DFT results

Crystal; Space group; Method; Computed fundamental gap from G0W0 without electron–hole interaction [eV]
InNaGeSe4; P21/c; G0W0@r²SCAN, before the exciton; 2.92
Mg2Ag2TeO6; C2/m; G0W0@r²SCAN, before the exciton; 3.20
ZrSeS; P3m1; G0W0@r²SCAN, before the exciton; 1.57
SnTi2CaO6; Pmn21; G0W0@r²SCAN, before the exciton; 2.66
scheelite-type CaSeO4; -; G0W0@r²SCAN, before the exciton; 7.31
Bi2Ga4O9; Pbam; G0W0@r²SCAN, before the exciton; 4.94
NbCsSBr4; C2; G0W0@r²SCAN, before the exciton; 3.75
chalcopyrite CdSiAs2; -; G0W0@r²SCAN, before the exciton; 1.49